Calculated properties

1. V₄NiPd (space group P2/m): vdW-DF-cx density of states within about 0.4 eV of the Fermi level 1.052 states/eV per atom
2. Ba₆NaCd₂In₃ (space group Immm), +1% isotropic strain within the (010) plane: HISS+SOC density of states within about 0.4 eV of the Fermi level 0.709 states/eV per atom, energy relative to the unstrained cell 0.829 meV/atom, mean in-plane stress, positive in tension 0.284 GPa
3. NbPt2Ni (space group C2/m): r2SCAN density of states within about 0.4 eV of the Fermi level 0.907 states/eV per atom, spin polarisation near the Fermi level 28.05 %, highest zone-centre vibration of the computed cell 210.3 cm⁻¹, largest spin moment on one atom 0.410 μB
4. AgPS (space group Pnma), +2.4% isotropic strain within the (001) plane: SG4 density of states within about 0.4 eV of the Fermi level 0.088 states/eV per atom, energy relative to the unstrained cell 5.561 meV/atom, mean in-plane stress, positive in tension 1.828 GPa
5. TiNb₂Ni₃ (space group P4/mmm): r2SCAN density of states within about 0.4 eV of the Fermi level 1.023 states/eV per atom, highest zone-centre vibration of the computed cell 319.1 cm⁻¹
6. TaNb3Ru4 (space group Imm2): LDA density of states within about 0.4 eV of the Fermi level 0.952 states/eV per atom
7. Y₂ScN₂ (space group Cm): r²SCAN+rVV10 density of states within about 0.4 eV of the Fermi level 0.365 states/eV per atom, energy of mixing from Sc3N2 and Y3N2 in the P-3m1 structure 57.38 meV/atom
8. AuPbBi (space group F-43m): HSE06 (remark: doubtful) density of states within about 0.4 eV of the Fermi level 0.304 states/eV per atom
9. InCu2Ga3O6 (space group C2/m): PBEsol density of states within about 0.4 eV of the Fermi level 0.094 states/eV per atom, shear modulus (Hill average) 57.50 GPa, Young's modulus (Hill average) 152.3 GPa, highest zone-centre vibration of the computed cell 629.1 cm⁻¹, Poisson's ratio (Hill average) 0.325, longitudinal speed of sound in a polycrystal 5.837 km/s
10. In₆N₃PAs₂ (space group P31m): AM05 density of states within about 0.4 eV of the Fermi level 0.146 states/eV per atom
11. Lu₆TeS₁₂ (space group R3̄): PBEsol density of states within about 0.4 eV of the Fermi level 0.275 states/eV per atom
12. Bi4Al3N7 (space group R3m): LDA density of states within about 0.4 eV of the Fermi level 0.260 states/eV per atom
13. ZrTa₂GaC₂ (space group P6₃mc): LDA density of states within about 0.4 eV of the Fermi level 0.314 states/eV per atom
14. CuS (space group Fm3̄m): HISS density of states within about 0.4 eV of the Fermi level 0.428 states/eV per atom, highest zone-centre vibration of the computed cell 289.2 cm⁻¹
15. Fe₈Co₂GaSn (space group I4/mmm): HSE06 (remark: doubtful: it relaxed to a cell whose proportions differ from the given one's by over 8%) density of states within about 0.4 eV of the Fermi level 0.336 states/eV per atom, spin polarisation near the Fermi level -32.41 %, largest spin moment on one atom 3.244 μB
16. LuScHfC₂ (space group Imm2): PBEsol density of states within about 0.4 eV of the Fermi level 0.449 states/eV per atom, highest zone-centre vibration of the computed cell 617.3 cm⁻¹, energy of mixing from Sc2HfC2 and Lu2HfC2 in the Immm structure 9.733 meV/atom